DFT results

| formula | symmetry | case | method | remark | E_surf [J/m^2] |
|---|---|---|---|---|---|
| PtNb(112) surface | Pmmn, No. 59 | - | DFT (r2SCAN) | - | 2.35 |
| IrNiSi2(111) surface | Pmn21, No. 31 | non-spin-polarized | r2SCAN+rVV10 | - | 2.35 |
| V3CoN4(10-18) surface | P63/mmc, No. 194 | - | DFT (r2SCAN) | - | 2.62 |
| Cu2HgSnTe2S2 | C2 | (100) surface | r2SCAN+rVV10 | - | 0.41 |
| In3Ta6C4(0001) surface | R3m, No. 160 | - | DFT (r2SCAN) | - | 1.12 |
| HfCuCsSe2S(010) surface | Cmcm, No. 63 | - | DFT (r2SCAN) | - | 0.27 |
| Mn2ThB2C(112) surface | I4/mmm, No. 139 | - | DFT (r2SCAN) | - | 1.61 |
| Mg4VO5 | R-3m | (10-17) surface | DFT (r2SCAN) | may be polar | 1.38 |